| compound | system | functional | remark | isotropic ²⁹Si hyperfine coupling a [MHz] | axial ²⁹Si hyperfine coupling b (A∥ = a + 2b) [MHz] |
|---|---|---|---|---|---|
| diamond cubic Si | lithium-vacancy pair (Li_i–V_Si), charge +1, spin 1, about Cs symmetry, nucleus: Si with 4 Si at 2.36 to 2.37 Å, 3.68 Å from the atom with the most spin, mean of 2 alike | HSE06 | the isotropic part lacks core polarization | -11.5 | -2.61 |